{"formula": "Mo2S5Te3Ti2", "sg": "P3m1, #156", "case": "+1.5% uniaxial strain along [1-100]", "xc": "r²SCAN+D3(BJ)-ATM", "volume [Å^3/atom]": 21.6}
{"formula": "Cd4PbSTe4", "sg": "R3m, #160", "xc": "DFT (PBEsol)", "volume [Å^3/atom]": 34.0}